We ran MACE-MPA-0 (machine-learned potential) on Cu$_3$AuIn$_5$Sn$_3$ [Cm] and found that its polycrystalline transverse sound velocity is 1.478 km/s and its Debye temperature from elastic constants is 174.1 K.
When RbK3Ga4H4 [Pm] is calculated with SevenNet-l3i5+D3(BJ) (machine-learned potential), the polycrystalline transverse sound velocity is 1.961 km/s and the Debye temperature from elastic constants is 234.6 K.